DFT results

## initially unpassivated copper (110) surface with chlorine adsorbed to an areal density of 16.7 atoms/nm², surface area of 0.72 nm² per cell
r2SCAN+rVV10 results
remark: a rebuilt layer, which a real surface needn't reach
number of broken back bonds in the cell: 34

## reconstructed fluorinated rutile TiO2(110) surface with terminal and bridging F, after adsorption of 3.5 HF/nm², surface area of 1.15 nm² per cell
r2SCAN+rVV10 results
remark: a rebuilt layer, which a real surface needn't reach; sensitive to the slab's thickness
number of broken back bonds in the cell: 5

## F-substituted β-Si3N4(10-10) (0.8 N nm⁻² removed from the bare surface, 3 F added per N removed), surface area of 1.32 nm² per cell
r2SCAN+rVV10 results
remark: a rebuilt layer, which a real surface needn't reach
number of broken back bonds in the cell: 2

## reconstruction of the clean β-phase Ga2O3 (010) face, with 5.1 O removed per nm² and 2 Br put in place of each, surface area of 1.37 nm² per cell
r2SCAN+rVV10 results
remark: a rebuilt layer, which a real surface needn't reach
number of broken back bonds in the cell: 6

## initially unpassivated iridium (111) surface with sulfur adsorbed to an areal density of 5.2 atoms/nm², surface area of 0.76 nm² per cell
r2SCAN+rVV10 results
number of broken back bonds in the cell: 0.0

## reorganized form of the bare monoclinic HfO2 (001) facet after removal of 8.5 O/nm² and addition of 2 F in place of each, surface area of 1.05 nm² per cell
r2SCAN+rVV10 results
remark: a rebuilt layer, which a real surface needn't reach
number of broken back bonds in the cell: 1

## AlN(10-10) slab, initially bare, with Cl surface coverage of 2.2 atoms per square nanometre, surface area of 0.93 nm² per cell
r2SCAN+rVV10 results
number of broken back bonds in the cell: 0.0

## fluorinated α-Al2O3 (0001) surface, bridging F density 15.3 nm⁻², following replacement of 0.7 O nm⁻² at 2 F per O, surface area of 1.37 nm² per cell
r2SCAN+rVV10 results
remark: a rebuilt layer, which a real surface needn't reach
number of broken back bonds in the cell: 2

## TiN(100) slab, initially bare, with O surface coverage of 1.4 atoms per square nanometre, surface area of 0.71 nm² per cell
r2SCAN+rVV10 results
remark: a rebuilt layer, which a real surface needn't reach
number of broken back bonds in the cell: 1

## Si(111), with one H on each top Si atom, after replacing 7.8 H per nm² by F, 1.15 nm² cell
r2SCAN+rVV10 results
number of broken back bonds in the cell: 0.0

## α-quartz SiO2(0001) with 9.7 nm⁻² geminal silanols, after Cl substitution of 3.5 nm⁻² OH, surface area of 1.44 nm² per cell
r2SCAN+rVV10 results
number of broken back bonds in the cell: 0.0

## initially unpassivated aluminum (100) surface with chlorine adsorbed to an areal density of 12.6 atoms/nm², surface area of 1.27 nm² per cell
r2SCAN+rVV10 results
remark: a rebuilt layer, which a real surface needn't reach
number of broken back bonds in the cell: 39

## fluorinated rutile SnO2(110) (4.7 terminal F/nm², 4.7 bridging F/nm²) after replacement of 2.3 O/nm² with 2 F each, surface area of 1.29 nm² per cell
r2SCAN+rVV10 results
remark: a rebuilt layer, which a real surface needn't reach; sensitive to the slab's thickness
number of broken back bonds in the cell: 2

## initially bare Mo(100), after adsorbing 2.5 N per nm², 0.79 nm² cell
r2SCAN+rVV10 results
remark: r2SCAN+rVV10's magnetism here may be an artefact
number of broken back bonds in the cell: 0.0

## initially bare bixbyite In2O3(111), after adsorbing 6.8 H per nm², 1.78 nm² cell
r2SCAN+rVV10 results
remark: a rebuilt layer, which a real surface needn't reach; electrons probably enter the slab's conduction band, so it's sensitive to the cell and method
number of broken back bonds in the cell: 2

## fluorinated (001) surface of monoclinic ZrO2, with 7.5 bridging F per nm², after adsorbing 0.9 HF per nm², surface area of 1.07 nm² per cell
r2SCAN+rVV10 results
number of broken back bonds in the cell: 0.0

## InGaZnO4 (amorphous, OH-terminated, rearranged) with F substituted for OH at an areal density of 6.9 nm⁻², surface area of 1.16 nm² per cell
r2SCAN+rVV10 results
remark: one patch of a glass that a learned potential made
number of broken back bonds in the cell: 0.0

## initially clean MgO(100) with 0.7 adsorbed HCl molecules per nm², surface area of 1.41 nm² per cell
r2SCAN+rVV10 results
number of broken back bonds in the cell: 0.0

## RuAl(110) slab, initially bare, with I surface coverage of 12.0 atoms per square nanometre, surface area of 1.00 nm² per cell
r2SCAN+rVV10 results
remark: a rebuilt layer, which a real surface needn't reach; r2SCAN+rVV10's magnetism here may be an artefact
number of broken back bonds in the cell: 11